When an O atom (bonded to Ru, and to Si of the surface; one of 2 alike) of intact adsorbed RuO4 on dimer-reconstructed Si0.5Ge0.5(100) bearing OH on Si and H on Ge in all dimers, in an alternating left-right pattern along the row (θ = 0.82 nm⁻²) is calculated with r²SCAN ΔSCF on r²SCAN+rVV10 geometries (remark: its lab check passed, but had no case like this; one random arrangement of the alloy; at best metastable, as a reacted form is lower; a bond of the surface opens; less sure, as electrons probably drifted into a level that the hole pulls down), the O 1s binding energy (referenced to the vacuum level of the adsorbate-free surface, calibrated to one measured line) is 534.91 eV.